HSE gives vacant O site near the boundary between non-crystalline HfO2 and non-crystalline InGaZnO4 (2.0 Å into the a-InGaZnO4 from interface 2) (remark: one site in one model; shallow levels aren't counted; a nearby site is lower; a lower state of another sort isn't counted; a lower structure may be missing) a stable charge across the gap of amorphous InGaZnO4 of 2 e.